Computed values

Q: What does r2SCAN+rVV10 give for one adsorbed Ta atom on the bare (100) surface of MgO (remark: functionals disagree on its spin)?
A: The nearest-neighbor O distance at the lowest-energy site is 1.92 angstrom, the vertical adatom height in the most favourable adsorption site, referenced to the clean surface's outermost atom is 2.11 angstrom, the Bader charge in the most favourable adsorption site is -0.12 e and the adatom local spin magnetic moment, magnitude, by Hirshfeld analysis at the energetically most favorable site is 0.96 μB.